compound  symmetry  case  functional  remark  result
AlN(10-10), with one NH2 on each top Al and one H on each top N  -  band of the antisymmetric Al-N stretch of NH bonded to three Al (mixed with the skeletal bend at NH bonded to three Al; one mode per cell) at the reacting site after the step N-H* + Hf(NEtMe)4 → N-Hf(NEtMe)3* + HNEtMe, 0.9 nm² cell  DFT (PBEsol)  not checked against measurements; the product may have lower forms  IR intensity per cell with the field normal to the surface 2.5 km/mol
gas-phase ion-pair formation e⁻ + SeMeBr → SeBr⁻ + CH3⁺ + e⁻  -  -  r²SCAN-D4//ωB97X-D3(BJ)  not checked against measurements  Eth (thermochemical, 0 K) 10.16 eV
non-crystalline SiO₂ carrying 4.1 Si-CH₃ terminations per nm² of surface  -  O atom (in C3H6O; bonded to C, and to Si of the surface) of reacted acetone (turned into C4H9O (with CH3 from the slab, on Si)), at a coverage of 0.69/nm²  r²SCAN on r²SCAN+rVV10 geometries  one small patch, and a learned potential made the glass; other products may be lower  ground-state partial charge on O from Bader analysis -1.39 e; Bader atomic charge q(O) in the core-hole final state, hole charge counted -0.79 e; core-hole-induced increase in the adsorbate's Bader electron count (overestimates CT) 0.32
NO-covered Cu(111)  -  0.9 nm² surface supercell  r²SCAN+rVV10//rev-vdW-DF2  -  mean adsorption energy per adsorbate at 14.4 per nm² (negative values mean binding) -1.16 eV; mean adsorption energy per adsorbate at 17.7 per nm² (negative values mean binding) -0.94 eV
gas-phase dissociative electron attachment e⁻ + SeCl(OMe) → Se(OMe) + Cl⁻  -  -  B2GP-PLYP-D3(BJ)//ωB97X-D3(BJ)  not checked against measurements  Eth (thermochemical, 0 K) -0.94 eV
bare Ru(0001)  -  reaction Ru(dmbd)(CO)3 → Ru(dmbd)(CO)2* + CO* (Ru(dmbd)(CO)3 = tricarbonyl(2,3-dimethylbutadiene)ruthenium) at a full inhibitor layer of ethanol (bound by EtOH → C2H5O* + ½ H2; 5.7 per nm²), less one molecule per cell,, 1.57 nm² cell  rev-vdW-DF2//r²SCAN+rVV10  not checked against measurements; the inhibitors move aside, over an unknown barrier; the top may be a constrained point on the way into the layer  saddle-point energy relative to the isolated reactants 1.45 eV
the gas-phase reaction Mo(O)HBr2 → MoOBr + HBr  -  -  CCSD(T)//PBE0-D3(BJ)  not checked against measurements; the saddle lies below the separated products; a large T1 diagnostic; the products need a change of spin  single-step barrier height in enthalpy at 298 K 225.6 kJ mol⁻¹
an O vacancy near the interface of amorphous Al2O3 on amorphous InGaZn4O7  -  3.8 Å into the amorphous InGaZn4O7 from interface 2, at a site bonded to 1 Ga + 1 In + 1 Zn  HISS  one site in one model; a metastable level in HSE06; the same calculation in HSE06 missed its lab check  ε(+1/0) − E_VBM, a-InGaZn₄O₇ 1.81 eV
monoclinic ZrO₂  -  substitutional Ca on the Zr site (Ca_Zr), ground-state structure at each charge state q  DFT (r2SCAN)  a doubtful state; not checked against measurements  transition level ε(0/2−) measured from the VBM 0.48 eV; pressure coefficient of ε(0/-2) − EV 12 meV/GPa; pressure dependence of the (0/-2) level depth below EC, d(EC − ET)/dP -11 meV/GPa
β-Si₃N₄(101̄0) slab with 2.3 HCl adsorbed per nm² of its initially bare face  -  surface unit cell of 1.32 nm²  r²SCAN+rVV10  a rebuilt layer, which a real surface needn't reach; from a provisional projection  ⟨ICOHP⟩ of H–N bonds, added H bound to 1 N -8.60 eV; mean H-N bond order (ICOBI) for added H bonded to 1 N 0.82
wurtzite AlN with Ca on 25% of the cation sites and Ti on 25% of the cation sites  -  stress-free, one quasi-random Al24Ca12Ti12N48 cell  r²SCAN+rVV10  -  (Z*11 + Z*22)/2 of Al, mean, with axis 3 along c 2.73 e; average Born effective charge of Al along the c axis 2.84 e; (Z*11 + Z*22)/2 of Ca, mean, with axis 3 along c 2.23 e; average Born effective charge of Ca along the c axis 2.32 e; (Z*11 + Z*22)/2 of Ti, mean, with axis 3 along c 3.45 e; average Born effective charge of Ti along the c axis 3.44 e
gas-phase reaction AsH2(NCO) → AsH + HNCO  -  -  ωB97M(2)//PBE0-D3(BJ)  not checked against measurements  ΔH(298 K) of reaction 142.1 kJ mol⁻¹
Si(110), with one H on each top Si atom  -  Mo atom (in Cl2HMoO2; bonded to 2 O, H and 2 Cl) of reacted MoO2Cl2 (turned into Cl2HMoO2 (with H from the slab, on Si)), coverage 0.80 per nm²  r²SCAN+rVV10  other products may be lower  length of the shortest molybdenum–oxygen bond 1.66 angstrom; maximum Mo–O bond length 1.86 angstrom; molybdenum–hydrogen bond length 1.69 angstrom; length of the shortest molybdenum–chlorine bond 2.29 angstrom; maximum Mo–Cl bond length 2.30 angstrom; z coordinate relative to the highest non-hydrogen atom of the slab without adsorbate 3.1 angstrom
Ge  -  substitutional Ru dopant (Ru_Ge), net spin moment: 0 μB for charge 0, 1 μB for charge -1  HSE06 + one-dimensional multiphonon theory  the carrier changes its orbital on the way; such values missed their lab check badly, and real capture can be far faster  σn(T = 300 K) for direct multiphonon capture of an electron at a defect of charge 0 2.3e-15 cm²; σn(T = 150 K) for direct multiphonon capture of an electron at a defect of charge 0 3.1e-15 cm²; σn(T = 450 K) for direct multiphonon capture of an electron at a defect of charge 0 1.8e-15 cm²; direct multiphonon rate coefficient for electron capture at room temperature into the defect with initial charge q = 0 5.9e-08 cm³/s; thermal activation energy of σn near 300 K, electron capture at q = 0 -0.01 eV
MgCl₂(101̄4) surface  -  reaction Mg(CF3COO)* + Cl* → Mg vacancy + MgCl(CF3COO)(g) at a top Mg atom (originally bonded to 5 Cl), surface unit cell of 1.56 nm²  HSE06-D3(BJ)//r²SCAN+rVV10  not checked against measurements  etch product desorption energy 3.31 eV
bare TiN(100)  -  reaction Mo(NtBu)2(NMe2)2 → Mo(NtBu)2(NMe2)* + NMe2* (Mo(NtBu)2(NMe2)2 = bis(tert-butylimido)bis(dimethylamido)molybdenum) at a full inhibitor layer of butanal (bound by butanal → C4H7O* + ½ H2; 5.6 per nm²), 1.78 nm² cell, gas at 10 Pa  transition-state theory on optB88-vdW//r²SCAN+rVV10  not checked against measurements; from a constrained structure, not a true saddle; its electronic state is in doubt; the inhibitors move aside, over an unknown barrier; with estimated vibrations  Arrhenius activation energy of the reaction from the adsorbed state at 250 °C 4.57 eV; log10 of the rate constant from the adsorbed state in s⁻¹ at 250 °C -35.4
Al–O bond cleavage in the aluminum silicate cluster model Al(OH)₂(H₂O)–OSi(OH)₃ by aqueous H₂O₂ with the reagent's O–O bond left intact  -  extra explicit waters: 3, etchant: 1 M, path: new group binds to the metal first  ωB97M-V/C-PCM//B3LYP-D4  this method missed its lab check; includes the metal's uptake of water; the metal may hold too few waters; forms with a further bridge, which can be much lower, were left out  relative Gibbs energy of the pre-reactive complex (25 °C, separated reactants as zero) -13.4 kJ mol⁻¹; ΔG_TS1 relative to the sum of the isolated reactants (Al–O bond making, T = 25 °C) -7.8 kJ mol⁻¹; G(first intermediate) − G(separated reactants) at 25 °C (intermediate with the bond intact and a new non-water group on the metal) -9.7 kJ mol⁻¹; TS2 free energy referenced to the free reactants (H-transfer step, T = 25 °C) 12.3 kJ mol⁻¹; relative free energy of the bond-intact second intermediate bearing a new non-aqua ligand on the metal (25 °C, sum of isolated reactants set to zero) -0.1 kJ mol⁻¹; free energy of the third activated complex (H transfer) relative to the sum of the individual reactant free energies at 25 °C 44.3 kJ mol⁻¹
silicon dangling bond with three oxygen back bonds near the interface between SiO₂ and the polar surfaces of 4H-SiC  -  4.6 Å into the amorphous SiO2 from interface 1, the Si face, (0001), of 4H-SiC against SiO2, total charge 0, reaction: Si• + HCl → Si-Cl + H  HISS  one path at one site in one model; not checked against measurements  reaction energy, ΔE -0.30 eV
(Ta, N) co-doped rutile TiO₂ with 1 Ta replacing Ti and 1 N replacing O in 16 formula units  -  most stable arrangement identified, unstressed, Cm (No. 8), ideal rutile frame with a ≤ b, mechanically clamped monodomain at 0 K  DFT (PBEsol)  the same calculation in r2SCAN+rVV10 missed its lab check; a very soft mode makes the permittivity uncertain along one axis; functionals disagree over twofold along one direction; functionals disagree on how polar it is; the cell is polar, so this may be a frozen ferroelectric's response; undoped rutile TiO2 comes out much too soft  lowest eigenvalue of ε(0) 144; intermediate principal component of the diagonalized static dielectric tensor 373; largest principal static dielectric constant 830
wurtzite GaN doped with 4.17% Y on the cation sites  -  fully relaxed Ga₄₆Y₂N₄₈ supercell, one special quasi-random structure  DFT (r2SCAN)  not checked against measurements  static dielectric constant perpendicular to c at fixed strain 9.91; low-frequency dielectric constant for E ∥ c, clamped cell 11.05
ZnInGaO₄ (zinc indium gallium oxide)  R3m  substitutional Zr on the In site (Zr_In), ordered cell, q = +1, no phonon-electron scattering, n_def = 1e20 cm⁻³, isotropic average  PBEsol (partly with r²SCAN force constants) + T-matrix and Boltzmann transport  the same calculation in r2SCAN missed its lab check on dopants that give free carriers; the defect's scattering is probably a little low; the change in the bonds probably reaches beyond the atoms calculated; the real, disordered material conducts heat much less well  lattice thermal conductivity κL at 200 K 37.8 W/(m·K); lattice thermal conductivity κL at 400 K 15.6 W/(m·K); lattice thermal conductivity κL at 600 K 9.77 W/(m·K)
Nb  Im3̄m  -  PBEsol on rescaled r²SCAN geometries  not checked against measurements  area-normalized bulk ballistic conductance G_bal/A along [011] at room temperature 1.91 ×10¹⁵ S/m²
cleavage of the Si–O bond by H₂O₂ (O–O bond retained) in water for the Si(OH)₃-OSi(OH)₃ cluster model of SiO₂  -  with 3 extra explicit water molecules and 1 M etchant, via an associative route  r²SCAN-D4/SMD//B3LYP-D4  this method missed its lab check  Gibbs energy ΔG of the post-reactive complex relative to the reactants at infinite separation (25 °C) 31.9 kJ mol⁻¹
phosphorus replacing one titanium atom 1.0 Å below the silicon-terminated (021) face of C49-TiSi₂  -  axes a < c < b, P relaxes off the site  r²SCAN+rVV10 on rescaled rev-vdW-DF2 geometries  the same calculation in rev-vdW-DF2 missed its lab check on pure metals; the real surface would probably be partly covered by its own adatoms; metastable, as the impurity lies lower away from the site; reference state: metastable, as a structure with a displaced host atom lies over 1 eV lower  segregation energy ΔE_seg referenced to a like site 4.5 Å beneath the surface (negative values favour this site) -2.13 eV
ZrO₂ (polar orthorhombic, No. 29) doped with Y and Nb on 6.25% and 6.25% of the cation sites respectively  -  (001) film, -2% epitaxial strain, one Zr₂₈Y₂Nb₂O₆₄ SQS supercell  DFT-LDA  not checked against measurements  εr^S (static, mean) 24.0; out-of-plane static relative permittivity of the film, strain-clamped 26.0; mean optical dielectric constant 5.55; ε11^S (static, a = long axis) 20.6; clamped static relative permittivity along b 25.4; static dielectric tensor component ε33 at fixed strain, with 3 along the polar axis c 26.0
the reaction SiBr* → Br* + Si* on Mo(110)  -  -  RPBE//rev-vdW-DF2  the saddle is mainly another motion than the bond's breaking  intrinsic activation energy of the surface step, from the adsorbed reactant 0.38 eV
Pd adatom on free-standing 1L 1H-MoS₂ with a V_Mo + 3V_S defect complex of adjacent sites, cut from the upper face  -  -  r²SCAN+rVV10  not checked against measurements; assumes that the spin changes freely; leaving the opening costs more  top-to-bottom penetration barrier (Eb) from the as-landed adsorbed state 0.70 eV; through-layer migration barrier for an atom landing on the lower face, relative to its landing site 0.07 eV
gas-phase reaction GeMe3Et → GeMe3 + Et  -  -  r²SCAN-D4//PBE0-D3(BJ)  -  bond-breaking enthalpy at 298 K 291.6 kJ mol⁻¹
unimolecular decomposition of Hf(O)H(g) to HfO(g) and H(g)  -  -  ωB97M-V//ωB97X-D3(BJ)  not checked against measurements  0 K bond dissociation energy 2.16 eV
missing O atom near the interface of amorphous SiO₂ with amorphous InGaZnO₄  -  3.3 Å into the amorphous InGaZnO4 from interface 1, total charge +1, reaction: H in the O vacancy → the vacancy + H on a nearby anion  r²SCAN + harmonic transition-state theory  one path at one site in one model; only H's modes are counted; no tunnelling; not checked against measurements  ratio of reverse rate constants for H and D, kr(H)/kr(D), at 125 °C 4.9; ratio of reverse rate constants for H and D, kr(H)/kr(D), at 400 °C 2.5
gas-phase dissociative electron attachment e⁻ + c-C6H12 → C6H11 (SMILES [CH]1CCCCC1) + H⁻  -  parent molecule: cyclohexane  CCSD(T)//ωB97X-D3(BJ)  not checked against measurements  Eth (thermochemical, 0 K) 3.47 eV
c-[C(CHCH)CHCHCHCH]* + O* → c-[C(CHC)CHCHCHCH]* + OH* on Ni(111)  -  -  r²SCAN+rVV10//rev-vdW-DF2  not checked against measurements  reaction energy at infinite separation of the adsorbed species 0.08 eV